First-principles data

When a neutral aluminum monovacancy (next to 3 As and 1 Sb) in Al$_3$As$_2$Sb (space group P3m1, #156) (54-atom cell) is calculated with LAK, the theoretical widest gap in the density of states around E$_F$ is 1.358 eV and the theoretical HOMO-LUMO gap is 0.000 eV. When the (010) surface of ZrTi3N4 (space group C2/m) (7.6 Å film) is calculated with GGA-PBEsol, the γ$_{surf}$ is 2.95 J/m². We ran r²SCAN on CsCl-type RuSi (space group Pm-3m) and found that its ΔH$_f$ is -0.65 eV atom⁻¹. In experiments on RuSi (phase not stated), the formation enthalpy is -15.9 kcal/mol (298 K). We ran HSE06@PBE on neutral interstitial boron in α-boron oxide (45-atom cell) and found that its theoretical HOMO-LUMO gap is 2.319 eV, its net spin magnetic moment per cell is 1 μ_B and its maximum atom-resolved spin moment is 0.104 μ_B.